First-principles data

Task: estimate the binary-encounter-Bethe (BEB) theory on G0W0 levels//ωB97X-D3(BJ) result for gaseous IrBr (name: iridium monobromide) (remark: not checked against measurements).
Answer: peak total electron-impact ionization cross section 12.0 Å² and electron energy at the peak of the ionization cross section 63 eV

Q: What does binary-encounter-Bethe (BEB) theory on G0W0 levels//ωB97X-D3(BJ) give for gaseous Ba(OH) (name: hydroxobarium) (remark: this method missed its lab check; too low, as an outer core shell is left out)?
A: The peak total electron-impact ionization cross section is 8.75 Å².

Task: estimate the binary-encounter-Bethe (BEB) theory on G0W0 levels//ωB97X-D3(BJ) result for gaseous As(CF3) (name: (trifluoromethyl)arsenic) (remark: this method missed its lab check).
Answer: peak total electron-impact ionization cross section 8.49 Å²

Q: What does binary-encounter-Bethe (BEB) theory on Hartree-Fock orbitals with an ωB97M-V threshold give for gaseous CdO (name: cadmium monoxide) (remark: this method missed its lab check; spin-contaminated)?
A: The peak total electron-impact ionization cross section is 5.64 Å².

Task: estimate the binary-encounter-Bethe (BEB) theory on G0W0 levels//ωB97X-D3(BJ) result for gaseous CH (name: methylidyne) (remark: this method missed its lab check).
Answer: peak total electron-impact ionization cross section 2.56 Å²

Q: What does binary-encounter-Bethe (BEB) theory on G0W0 levels//ωB97X-D3(BJ) give for gaseous SnFBr3 (name: tribromofluorotin) (remark: this method missed its lab check)?
A: The peak total electron-impact ionization cross section is 16.1 Å².

Q: What does binary-encounter-Bethe (BEB) theory on Hartree-Fock orbitals with an ωB97M-V threshold give for gaseous AsH2Me (name: methylarsine) (remark: this method missed its lab check)?
A: The peak total electron-impact ionization cross section is 7.78 Å².

Q: What does binary-encounter-Bethe (BEB) theory on G0W0 levels//ωB97X-D3(BJ) give for gaseous TeH(SH) (name: hydrido(sulfanyl)tellurium) (remark: this method missed its lab check)?
A: The peak total electron-impact ionization cross section is 10.5 Å².

Q: What does binary-encounter-Bethe (BEB) theory on G0W0 levels//ωB97X-D3(BJ) give for gaseous HfCl2(OtBu) (name: (tert-butoxo)dichlorohafnium) (remark: not checked against measurements)?
A: The peak total electron-impact ionization cross section is 24.4 Å² and the electron energy at the peak of the ionization cross section is 72 eV.

Q: What does binary-encounter-Bethe (BEB) theory on G0W0 levels//ωB97X-D3(BJ) give for gaseous WOI (name: iodooxotungsten) (remark: not checked against measurements)?
A: The peak total electron-impact ionization cross section is 12.2 Å² and the electron energy at the peak of the ionization cross section is 64 eV.

Q: What does binary-encounter-Bethe (BEB) theory on Hartree-Fock orbitals with an ωB97M-V threshold give for gaseous SeCl4 (name: selenium tetrachloride) (remark: this method missed its lab check)?
A: The peak total electron-impact ionization cross section is 15.5 Å².

Q: What does binary-encounter-Bethe (BEB) theory on Hartree-Fock orbitals with an ωB97M-V threshold give for gaseous Co(vtms)(CO)2(NO) (name: dicarbonyl(nitrosyl)(vinyltrimethylsilane)cobalt) (remark: not checked against measurements; its ionization threshold is unsure; spin-contaminated)?
A: The peak total electron-impact ionization cross section is 25.4 Å² and the electron energy at the peak of the ionization cross section is 87 eV.

Q: What does binary-encounter-Bethe (BEB) theory on G0W0 levels//ωB97X-D3(BJ) give for gaseous Rh(hfac)(C2H4) (name: (ethylene)(hexafluoroacetylacetonato)rhodium) (remark: not checked against measurements)?
A: The peak total electron-impact ionization cross section is 30.6 Å² and the electron energy at the peak of the ionization cross section is 94 eV.

Q: What does binary-encounter-Bethe (BEB) theory on G0W0 levels//ωB97X-D3(BJ) give for gaseous W(NH2)2 (name: diamidotungsten) (remark: not checked against measurements; a ground state's spin is unsure)?
A: The peak total electron-impact ionization cross section is 13.1 Å² and the electron energy at the peak of the ionization cross section is 66 eV.

Q: What does binary-encounter-Bethe (BEB) theory on G0W0 levels//ωB97X-D3(BJ) give for gaseous MoCpH(CO)3 (name: tricarbonyl(cyclopentadienyl)hydridomolybdenum) (remark: not checked against measurements)?
A: The peak total electron-impact ionization cross section is 26.9 Å² and the electron energy at the peak of the ionization cross section is 78 eV.

Q: What does binary-encounter-Bethe (BEB) theory on G0W0 levels//ωB97X-D3(BJ) give for gaseous PMe2 (name: dimethylphosphorus) (remark: this method missed its lab check)?
A: The peak total electron-impact ionization cross section is 10.5 Å².

Task: estimate the binary-encounter-Bethe (BEB) theory on Hartree-Fock orbitals with an ωB97M-V threshold result for gaseous As(OH)3 (name: trihydroxyarsine) (remark: this method missed its lab check).
Answer: peak total electron-impact ionization cross section 8.13 Å²

Task: estimate the binary-encounter-Bethe (BEB) theory on G0W0 levels//ωB97X-D3(BJ) result for gaseous Mo(OEt) (name: ethoxomolybdenum) (remark: not checked against measurements).
Answer: peak total electron-impact ionization cross section 14.9 Å² and electron energy at the peak of the ionization cross section 70 eV

Q: What does binary-encounter-Bethe (BEB) theory on G0W0 levels//ωB97X-D3(BJ) give for gaseous GaH3(SMe2) (name: (dimethyl sulfide)trihydridogallium) (remark: this method missed its lab check)?
A: The peak total electron-impact ionization cross section is 14.5 Å².

Q: What does binary-encounter-Bethe (BEB) theory on G0W0 levels//ωB97X-D3(BJ) give for gaseous RuI2(CO)3 (name: tricarbonyldiiodoruthenium) (remark: not checked against measurements)?
A: The peak total electron-impact ionization cross section is 24.9 Å² and the electron energy at the peak of the ionization cross section is 69 eV.

Task: estimate the binary-encounter-Bethe (BEB) theory on Hartree-Fock orbitals with an ωB97M-V threshold result for gaseous SnMe3(OH) (name: hydroxotrimethyltin) (remark: this method missed its lab check).
Answer: peak total electron-impact ionization cross section 14.2 Å²

Task: estimate the binary-encounter-Bethe (BEB) theory on G0W0 levels//ωB97X-D3(BJ) result for gaseous TaF5(PH3) (name: pentafluoro(phosphine)tantalum) (remark: not checked against measurements).
Answer: peak total electron-impact ionization cross section 13.8 Å² and electron energy at the peak of the ionization cross section 102 eV

Task: estimate the binary-encounter-Bethe (BEB) theory on G0W0 levels//ωB97X-D3(BJ) result for gaseous ReO(NMe2) (name: (dimethylamido)oxorhenium) (remark: not checked against measurements).
Answer: peak total electron-impact ionization cross section 16.1 Å² and electron energy at the peak of the ionization cross section 74 eV

Q: What does binary-encounter-Bethe (BEB) theory on Hartree-Fock orbitals with an ωB97M-V threshold give for gaseous GeF4(OH2) (name: aquatetrafluorogermanium) (remark: this method missed its lab check)?
A: The peak total electron-impact ionization cross section is 8.08 Å².

Task: estimate the binary-encounter-Bethe (BEB) theory on Hartree-Fock orbitals with an ωB97M-V threshold result for gaseous B(OH)2 (name: dihydroxoboron) (remark: this method missed its lab check).
Answer: peak total electron-impact ionization cross section 5.18 Å²

Task: estimate the binary-encounter-Bethe (BEB) theory on G0W0 levels//ωB97X-D3(BJ) result for gaseous LaH(OiPr)2 (name: hydridodiisopropoxolanthanum) (remark: not checked against measurements).
Answer: peak total electron-impact ionization cross section 28.4 Å² and electron energy at the peak of the ionization cross section 73 eV

Task: estimate the binary-encounter-Bethe (BEB) theory on G0W0 levels//ωB97X-D3(BJ) result for gaseous SiHCl (name: chlorosilylene) (remark: this method missed its lab check).
Answer: peak total electron-impact ionization cross section 7.64 Å²

Task: estimate the binary-encounter-Bethe (BEB) theory on G0W0 levels//ωB97X-D3(BJ) result for gaseous AlH(SMe) (name: hydrido(methanethiolato)aluminium) (remark: this method missed its lab check).
Answer: peak total electron-impact ionization cross section 11.4 Å²

Task: estimate the binary-encounter-Bethe (BEB) theory on Hartree-Fock orbitals with an ωB97M-V threshold result for gaseous Mg(allyl)2 (name: bis(allyl)magnesium) (remark: this method missed its lab check).
Answer: peak total electron-impact ionization cross section 18.0 Å²

Q: What does binary-encounter-Bethe (BEB) theory on Hartree-Fock orbitals with an ωB97M-V threshold give for gaseous Mg(NEtMe)(OH) (name: (ethylmethylamido)(hydroxo)magnesium) (remark: this method missed its lab check)?
A: The peak total electron-impact ionization cross section is 15.0 Å².

Q: What does binary-encounter-Bethe (BEB) theory on G0W0 levels//ωB97X-D3(BJ) give for gaseous TiCl3(OSiMe3) (name: trichloro(trimethylsiloxo)titanium) (remark: not checked against measurements)?
A: The peak total electron-impact ionization cross section is 27.4 Å² and the electron energy at the peak of the ionization cross section is 72 eV.

Q: What does binary-encounter-Bethe (BEB) theory on G0W0 levels//ωB97X-D3(BJ) give for gaseous Si(NMe2)(OMe)3 (name: (dimethylamino)trimethoxysilane) (remark: this method missed its lab check)?
A: The peak total electron-impact ionization cross section is 25.5 Å².